Computed values

1. MnAgAs in P4/nmm, no. 129: HSE computed VBM–CBM gap 0.8 eV